Calculated properties

[RPBE//r2SCAN+rVV10] six-coordinate site of α-AlF3(01-12), reaction Al* + F* + HNMe2(g) → Al(NMe2)* + HF(g) at a top Al atom (originally bonded to 6 F), in-plane supercell area: 1.92 nm2 (remark: not checked against measurements): energy change on ligand uptake = 1.73 eV
[rev-vdW-DF2//r2SCAN+rVV10] HfF4(100) with a single extra HfF4 formula unit, reaction HfH3* + F* + SiH4(g) → HfH4* + SiH3F(g) at the added Hf atom (originally bonded to 6 F), in-plane supercell area: 1.52 nm2 (remark: not checked against measurements): energy change on ligand uptake = 0.10 eV
[HSE06-D3(BJ)//r2SCAN+rVV10] (110) MgF2, reaction Mg(OH)* + F* + H2O(g) → Mg(OH)2* + HF(g) at a top Mg atom (originally bonded to 5 F), in-plane supercell area: 1.58 nm2 (remark: not checked against measurements): energy change on ligand uptake = 0.56 eV
[ωB97M-V//r2SCAN+rVV10] five-coordinate site of ScF3(100), reaction Sc(NH2)* + F* + NH3(g) → Sc(NH2)2* + HF(g) at a top Sc atom (originally bonded to 5 F), in-plane supercell area: 1.62 nm2 (remark: not checked against measurements; includes a rearrangement of the surface): energy change on ligand uptake = 1.22 eV